Simulation summary

Q: What does r²SCAN give for the (100) face of tetragonal ThRhSi₃ (I4mm) (d_slab = 4.2 Å)?
A: The average nearest-neighbour interatomic distance is 2.541 angstrom, the distance between the top and bottom atomic planes of the slab is 2.341 angstrom and the shortest interatomic contact is 2.365 angstrom.

Q: What does GGA-PBEsol give for monoclinic ordered In₀.₄Ga₀.₂Al₀.₄N (Cm)?
A: The average nearest-neighbor distance around Ga (CN = 4) is 1.965 angstrom and the average nearest-neighbor distance around In (CN = 4) is 2.141 angstrom.

Q: What does DFT-LDA give for a film with its surfaces parallel to the (001) planes of HfO₂ (thickness ~10 Å, Se replacing the outermost O atoms)?
A: The conduction band minimum below the vacuum level is 4.4 eV.

Q: What does GGA-PBEsol give for a neutral N vacancy (site 4 of 4) in Hf5ZrN6 (P2/m) (24-atom cell)?
A: The density of electronic states g(E) within roughly 0.4 eV on either side of the Fermi level is 0.304 states/eV per atom.